V on Pd(100) in pseudomorphic registry
functional: DFT (PBEsol)
remark: the same calculation in r2SCAN+rVV10 missed its lab check on wetting
differential formation energy per atom of monolayer 1, unstrained bulk metal reference (wetting if negative): 0.38 eV
differential formation energy per atom of monolayer 2 (reference: unstrained bulk metal): -0.33 eV
differential formation energy per atom of monolayer 3 (reference: unstrained bulk metal): 0.19 eV
Δγ = (E$_{ML}$/sub − E$_{sub}$ − N E$_{bulk}$)/A: 0.80 J m-2
energy of the substrate-capped first monolayer relative to the uncapped overlayer, per film atom: -1.45 eV

dissociative attachment process e + CHCl → Cl + CH⁻ in the gas phase
functional: PBE0-D3(BJ)//ωB97X-D3(BJ)
remark: not checked against measurements; a ground state's spin is unsure
thermochemical threshold E$_{th}$(0 K): 2.73 eV

INT2 on the aqueous-phase pathway for Si–N bond breaking by HF in the Si(OH)F$_{2}$-NHSiH$_{3}$ cluster model of silicon nitride, 3 further explicit waters, etchant at 1 mol/L, associative path; at this point: adduct
functional: B3LYP-D4/C-PCM
r(Si–N_leaving): 1.973 angstrom

the second transition state in the aqueous cleavage of the In-O bond of In(OH)F(H2O)-OIn(OH)2(H2O) (a cluster model of In2O3) by HF with H3O⁺, 3 further explicit waters, etchant at 1 mol/L, its parts already together, a path on which the metal first binds the new group; at this point: In-O breaks
functional: ωB97M-V/SMD//B3LYP-D4
bond order (Wiberg) of the In–O linkage to the departing fragment: 0.07
IAO charge on the central In atom: 1.68 e
partial charge on the leaving oxygen from intrinsic atomic orbital analysis: -0.90 e

zinc-blende Si$_{0.5}$Ge$_{0.5}$, vanadium interstitial defect, ordered alloy, lowest-energy configuration for each charge state
functional: hybrid DFT (HSE06)
remark: not checked against measurements
change in defect formation energy at -1.5% volumetric strain under hydrostatic deformation, charge state +2, Fermi level at the VBM: 87 meV
change in defect formation energy at +1.5% volumetric strain under hydrostatic deformation, charge state +2, Fermi level at the VBM: -83 meV
formation energy relative to the unstrained crystal at -2% biaxial strain in the (001) plane, most stable orientation, defect charge +2, Fermi energy at the valence band edge: 350 meV
formation energy relative to the unstrained crystal at +2% biaxial strain in the (001) plane, most stable orientation, defect charge +2, Fermi energy at the valence band edge: 206 meV
E$_{form}$(ε = -1%) − E$_{form}$(ε = 0), uniaxial σ ∥ [110], q = +2, E$_{F}$ = E$_{V}$, lowest-energy orientation: 178 meV
E$_{form}$(ε = +1%) − E$_{form}$(ε = 0), uniaxial σ ∥ [110], q = +2, E$_{F}$ = E$_{V}$, lowest-energy orientation: 48 meV

low-cristobalite SiO$_{2}$ (101) facet terminated by single silanols at 4.9/nm², C atom (in C12H31MoN4; bonded to 3 H and C; C-C 1.54 Å; one of 3 alike) of the adsorbed product of the step O-H* + Mo(NtBu)2(NMe2)2 → O-Mo(NtBu)(NHtBu)(NMe2)2*, adsorbate coverage of 0.61 per nm²
functional: r2SCAN on r2SCAN+rVV10 geometries
remark: the product may have lower forms
C Bader charge (ground state): -0.01 e
q$_{Bader}$(C) with the core hole (hole charge included): -1.07 e
increase in the adsorbate's Bader electron population with the core hole (an overestimate of the charge transfer): 0.11
max–min spread in initial-state C 1s chemical shifts among like atoms: 0.08 eV

bare tungsten(110), reaction HfCl4 → HfCl3* + Cl* at a full inhibitor layer of methanesulfonic acid (bound by MeSO3H → CH3SO3* + ½ H2; 6.1 per nm²), in-plane cell area 1.48 nm², pressure of the gas 10 Pa
functional: transition-state theory on rev-vdW-DF2//r2SCAN+rVV10
remark: not checked against measurements; a product has no bond to the surface, and might desorb; an inhibitor lifts off the surface, over an unknown barrier; from a constrained structure, not a true saddle; includes a rearrangement of the surface; the inhibitors move aside, over an unknown barrier; with estimated vibrations
log10 of the reverse rate constant in s⁻¹ at 250 °C: 5.4

complexation reaction [TaCl$_{5}$(H$_{2}$O)] + Cl⁻ ⇌ [TaCl$_{6}$]⁻ + H$_{2}$O in aqueous solution
functional: DLPNO-CCSD(T)/CBS//B3LYP-D4 plus ωB97M-V/SMD solvation with no outer waters
remark: the same calculation in ωB97M-V/SMD missed its lab check; the method's mean absolute error on like measurements is 9.5 log units
log stability constant (log₁₀ K) at 25 °C: 12.3

gaseous WHF3, name: trifluorohydridotungsten
functional: binary-encounter-Bethe (BEB) theory on Hartree-Fock orbitals with an ωB97M-V threshold
remark: not checked against measurements; Hartree-Fock's electronic state may differ from DFT's
Maxwellian electron-impact ionization rate coefficient at T$_{e}$ = 2 eV: 1.5e-16 m³/s
Maxwellian electron-impact ionization rate coefficient at T$_{e}$ = 3 eV: 1.1e-15 m³/s
Maxwellian electron-impact ionization rate coefficient at T$_{e}$ = 5 eV: 6.9e-15 m³/s
Maxwellian electron-impact ionization rate coefficient at T$_{e}$ = 10 eV: 4e-14 m³/s

bare cobalt(0001), HfCl4 adsorbed on a full inhibitor layer of aniline (bound by aniline → C6H6N* + ½ H2; 2.0 per nm²), less one molecule per cell,, A = 1.47 nm² per cell
functional: rev-vdW-DF2//r2SCAN+rVV10
remark: not checked against measurements
molecular adsorption energy (negative if bound): -2.24 eV

the gas-phase dissociation Ti(MeCp)Cl3 → Ti(MeCp)Cl2 + Cl
functional: B2GP-PLYP-D3(BJ)//ωB97X-D3(BJ)
remark: not checked against measurements
bond dissociation energy (BDE) at 0 K: 3.89 eV

HfSi (space group Pnma, No. 62), Hf excess of 0.2 at.%
functional: r2SCAN + transition-state theory with r2SCAN vibrations
remark: this method missed its lab check on diffusion in compounds; a lower path may exist
activation energy for net-transport (not tracer) diffusion of Hf along the b axis at 300 °C: 1.93 eV
log10 of the mass-transport (non-tracer) diffusion coefficient of Hf along the b axis in cm²/s at 100 °C: -31.9
log10 of the mass-transport (non-tracer) diffusion coefficient of Hf along the b axis in cm²/s at 300 °C: -22.7
log10 of the mass-transport (non-tracer) diffusion coefficient of Hf along the b axis in cm²/s at 400 °C: -20.2
Arrhenius prefactor for net Hf transport diffusivity (not tracer diffusivity) along b: 2e-06 cm²/s
V$_{a}$ of D_Hf parallel to the b-axis (net-transport diffusivity, not tracer): 0.23 atomic volumes

the gas-phase silylation TiBr4 + Si2Cl6 → Ti(SiCl3)Br3 + SiBrCl3
functional: ωB97X-D3(BJ)
distance between the Ti and Br atoms of the reacting bond in the first reactant: 2.30 angstrom
Mayer bond order of the reacting Ti-Br bond in the first reactant: 1.24
q$_{Hirshfeld}$(Ti) in the first reactant: 0.30 e
interatomic distance of the second reactant's Si–Si bond involved in the reaction: 2.31 angstrom
Mayer bond order (MBO) of the second reactant's reacting Si–Si bond: 0.90
Hirshfeld stockholder charge on the Si atom where the second reactant reacts: 0.24 e

Σ35 (513)[11-2] symmetric tilt grain boundary in rock-salt MgO
functional: DFT (PBEsol)
remark: from thin grains and few k-points, so it can be tenths of an eV off; the two grains' band edges are offset, which narrows the gap
highest occupied level relative to the bulk valence band maximum: 0.02 eV
lowest unoccupied level relative to the bulk CBM: -0.92 eV

Mo((CH$_{3}$)$_{3}$CN)(N(CH$_{3}$)$_{2}$)(ads) → Mo(N(CH$_{3}$)$_{2}$)(ads) + (CH$_{3}$)$_{3}$CN(ads) on Mo(111)
functional: rev-vdW-DF2
remark: this method missed its lab check
transition-state energy relative to the adsorbed reactant: 1.26 eV

underdense amorphous InGaZnO$_{4}$ of density 5.24 g/cm³, O atom (bonded to 3 Ga; 3.20 Å from the defect) at an O vacancy (charge +2; the missing O was bonded to 1 In, 1 Ga and 1 Zn; nearest metals In at 2.6 Å, Zn at 2.9 Å and Zn at 3.4 Å)
functional: DFT (r2SCAN)
remark: not checked against measurements; a learned potential made the glass; includes a lasting rearrangement of the glass; without the cell's charged background, about 0.2 eV higher per unit of positive charge; with the core hole its sign may differ
O 1s binding energy shift in the initial-state approximation, relative to the O mean in the pristine film: 0.48 eV
initial-state O 1s core-level shift (CLS) from the same atom's binding energy in the pristine structure: 0.24 eV

Cl-terminated Si(110), reaction Ge2H6(g) + Cl* → GeH3* + GeH3Cl(g) (exchange with a surface group; the two bonds swap partners) at a surface Si atom, A = 1.25 nm² per surface cell
functional: r2SCAN+rVV10
remark: includes the strain of a crowded layer
Ge–Si distance for the bond formed in the reaction, in the product: 2.44 angstrom

bare Ru(0001), reaction HfCp(NMe2)3 → Hf(C5H5)(NMe2)2* + NMe2* (HfCp(NMe2)3 = (cyclopentadienyl)tris(dimethylamido)hafnium) at a full inhibitor layer of pivalic acid (bound by tBuCOOH → C5H9O2* + ½ H2; 3.8 per nm²), less one molecule per cell,, 1.57 nm² cell
functional: r2SCAN+rVV10
remark: not checked against measurements; the inhibitors move aside, over an unknown barrier
E$_{TS}$ relative to the separated reactants: 1.05 eV
transition-state energy relative to the adsorbed state: 1.80 eV
inhibitor-induced shift in transition-state energy (inhibited minus uninhibited surface, each at its best site): 3.54 eV
ΔE, separated reactants → adsorbed products: 0.27 eV

O-doped GaN (P63mc, 1.39% of N sites substituted, 6.1×10²⁰ cm⁻³), periodic charge-neutral doping, pristine r2SCAN lattice constants, SOC not included
functional: TASK on r2SCAN geometries
remark: the same calculation in HSE06 missed its lab check
E$_{F}$ − E$_{VBM}$: 3.830 eV
blue shift of the absorption edge: 0.975 eV
optical effective mass of the conduction electrons: 0.368 m0
bare free-carrier plasmon energy: 1.51 eV

gas-phase reaction Ga(hfac) + H2O → Ga(OH) + Hhfac, hfac: hexafluoroacetylacetonato
functional: ωB97M-V//PBE0-D3(BJ)
remark: not checked against measurements
reaction enthalpy change, ΔH$_{rxn}$ (298 K): 65.5 kJ mol⁻¹
ΔG (298 K, 1 bar): 59 kJ mol⁻¹
ΔG (500 K, 1 bar): 54 kJ mol⁻¹
ΔG (700 K, 1 bar): 49 kJ mol⁻¹

the reaction N(CH3)2* → CH3NCH2* + H* on Si-terminated C54-TiSi2(111)
functional: optB88-vdW//rev-vdW-DF2
remark: not checked against measurements
reaction energy at infinite separation of the adsorbed species: 0.15 eV

gas-phase reaction CH3NCHC(CH2)OH → CH2NCHC(CH2)OH + H
functional: a collision-limit estimate on ωB97M(2)//PBE0-D3(BJ) with Lindemann falloff
remark: not checked against measurements
log10(k$_{max}$ / s⁻¹) at 300 °C in 100 Pa N$_{2}$, with k$_{max}$ an upper bound on the rate constant: -15.9

Si(CH$_{3}$)$_{3}$(OSi(OH)$_{3}$) + HCl → SiCl(CH$_{3}$)$_{3}$ + Si(OH)$_{4}$ (in water), undissociated species, c = 1 mol/L, pure H2O as implicit solvent only
functional: PBE0-D3(BJ)/SMD//B3LYP-D4
remark: checked against only a few measurements
reaction Gibbs energy Δ$_{r}$G at 25 °C: -13.9 kJ mol⁻¹

amorphous oxide with a metal composition of In:Ga:Zn = 4:2:3, Zn atom (bonded to 5 O; 3.15 Å from the defect) at an O vacancy (charge +2; the missing O was bonded to 1 In, 1 Ga and 1 Zn; nearest metals Zn at 2.0 Å, Ga at 2.5 Å, In at 2.5 Å, Zn at 3.2 Å and Ga at 3.6 Å)
functional: HSE06 on r2SCAN geometries
remark: such values missed their lab check; a learned potential made the glass
zinc-67 quadrupolar coupling C_Q: 7.5 MHz

V_O near the Al$_{2}$O$_{3}$/Si(001) interface, 6.7 Å into the amorphous Al2O3 from interface 1, the upper (001) face of Si against Al2O3, at a site bonded to 3 Al, Fermi level at the VBM of Si, against O2 molecules
functional: DFT (r2SCAN)
remark: one site in one model; includes a wider rearrangement of the stack; not converged with the cell's size; a lower structure may be missing; not checked against measurements
formation energy, charge state +2: 5.30 eV

gadolinium- and niobium-codoped HfO$_{2}$, space group Pbcn (No. 60), cation-site fractions 6.25% Gd and 6.25% Nb, 0 GPa, Hf$_{28}$Gd$_{2}$Nb$_{2}$O$_{64}$ quasirandom supercell, single configuration
functional: DFT (r2SCAN)
remark: not checked against measurements
energy relative to the polar o-phase (Pca2_1): 19.0 meV per formula unit

an O vacancy near the interface of SiO2 on Si0.75Ge0.25(110) strained to Si, 5.5 Å into the amorphous SiO2 from interface 2, at a site bonded to 2 Si
functional: hybrid DFT (HSE06)
remark: one site in one model
net magnetic moment (spin only) in charge state +2: 0.00 Bohr magnetons
shortest Si···Si separation across the vacancy, charge state +2: 5.02 angstrom

amorphous In-Ga-Zn oxide (In:Ga:Zn = 3:1:2), In atom (neighbours O at 2.09, 2.13, 2.30 and 2.34 Å; H at 1.74 Å; nearest metal Ga at 3.07 Å; 1.74 Å from the defect) at interstitial H (charge -1; as H on metal; nearest metals In at 1.7 Å, Ga at 2.9 Å, In at 3.0 Å, In at 3.4 Å and In at 3.4 Å)
functional: HSE06 ΔSCF on r2SCAN geometries
remark: not checked against measurements; a learned potential made the glass; usually not the lowest form at this charge; without the cell's charged background, about 0.2 eV higher per unit of positive charge
ΔE$_{B}$(In 3d) with respect to the pristine-film In average: -0.06 eV

aqueous-phase [Ti(OH)(H$_{2}$O)$_{5}$]3+, six-coordinate octahedral, total spin 0
functional: B3LYP-D4/C-PCM with no outer waters
bond distance between titanium and the hydroxyl oxygen: 1.706 angstrom
shortest bond distance between titanium and an aqua ligand: 2.013 angstrom
max. titanium–water bond length r(Ti–O$_{w}$): 2.079 angstrom

amorphous SiO$_{2}$ with one OH group per six Si atoms (Si$_{36}$O$_{75}$H$_{6}$ model), reaction Si-O + NH3 → Si-NH2 + H-O of one molecule with one Si-O bond, bond with the minimum transition-state energy among those sampled
functional: rev-vdW-DF2 on r2SCAN+rVV10 geometries
remark: barely checked against measurements; the glass is a bond-switching model; probably about 0.2 eV too low, to judge by coupled cluster on molecules
activation energy E$_{a}$ from the lowest-energy pre-reaction state at the bond: 0.81 eV

gas-phase SiH$_{4}$ activation by Ru(C$_{6}$H$_{6}$) through oxidative addition to yield RuH(C$_{6}$H$_{6}$)(SiH$_{3}$)
functional: ωB97X-D3(BJ)
Si···H distance for the cleaved bond in the product: 2.27 angstrom
Si-H Mayer BO (cleaved bond, product): 0.14
new Ru–Si bond length in the product: 2.34 angstrom
MBO of the newly formed Ru–Si bond in the product: 0.93
new Ru–H bond length in the product: 1.60 angstrom
MBO of the newly formed Ru–H bond in the product: 0.79

zinc-blende GaAs, H interstitial defect (H$_{i}$), 1E20 defects/cc, defect charge -1, free-carrier scattering off
functional: HSE06 (partly with r2SCAN force constants) + T-matrix and Boltzmann transport
remark: the same calculation in r2SCAN missed its lab check on dopants that give free carriers; the defect's scattering is probably a little low; from a small supercell, whose images affect the defect strongly
lattice thermal conductivity reduction at 300 K: 45 %
300 K thermal resistivity rise due to defects: 17 m K/kW